clean Ru(0001) surface, surface Ru atom (bonded to 9 Ru; level with the surface's top heavy atom; one of 16 alike) by RPBE ΔSCF on r2SCAN+rVV10 geometries => Ru 3d5/2 binding energy (referenced to the Fermi level, calibrated to one measured line) 279.65 eV, ΔBE(Ru 3d5/2) vs. the substrate peak -0.35 eV